Calculated properties

A neutral Zn-site vacancy (site 1 of 4) in monoclinic ordered Hg0.375Zn0.625Te (space group Cm, #8) (32-atom host supercell, chemical potentials taken from the elemental phases) was studied in r2SCAN+SOC (remark: doubtful: it includes the strain energy of another functional's geometry), where its ΔEf equals 2.05 eV.